When NiTiP [Pnma] is calculated with r²SCAN, the resistivity at 300 K of a square wire 8 nm wide in r2SCAN is 76.8 μΩ cm.